Simulation summary

Task: estimate the r2SCAN, for the best-conducting or the mean polarisation result for TiW2Re in F-43m, no. 216 (remark: above a zero of ε1 at 1.92 eV that is too damped to count).
Answer: lowest plasmon energy (best-conducting or mean polarization) 15.87 eV

Task: estimate the r2SCAN+rVV10, for the best-conducting or the mean polarisation result for Li2IrSb in F-43m.
Answer: lowest plasmon energy (best-conducting or mean polarization) 3.31 eV

Q: What does r2SCAN, for the best-conducting or the mean polarisation give for BaAg2 in P6/mmm, no. 191 (remark: above a zero of ε1 at 1.35 eV that is too damped to count)?
A: The lowest plasmon energy (best-conducting or mean polarization) is 7.77 eV.

Task: estimate the r2SCAN, for the best-conducting or the mean polarisation result for YGe3 in Cmcm, no. 63.
Answer: lowest plasmon energy (best-conducting or mean polarization) 16.13 eV

Task: estimate the r2SCAN, for the best-conducting or the mean polarisation result for Co3NiSi4 in R3, no. 146 (remark: above a zero of ε1 at 0.60 eV that is too damped to count).
Answer: lowest plasmon energy (best-conducting or mean polarization) 22.08 eV

Task: estimate the r2SCAN+rVV10, for the best-conducting or the mean polarisation result for Y2MnTe7 in Cmcm, no. 63.
Answer: lowest plasmon energy (best-conducting or mean polarization) 2.21 eV

Task: estimate the r2SCAN+rVV10, for the best-conducting or the mean polarisation result for Ba2BiO in Fd-3m (remark: above a zero of ε1 at 0.23 eV that is too damped to count).
Answer: lowest plasmon energy (best-conducting or mean polarization) 9.10 eV

Task: estimate the r2SCAN+rVV10, for the best-conducting or the mean polarisation result for Pt2S3 in R-3m, no. 166 (remark: above a zero of ε1 at 0.50 eV that is too damped to count).
Answer: lowest plasmon energy (best-conducting or mean polarization) 5.29 eV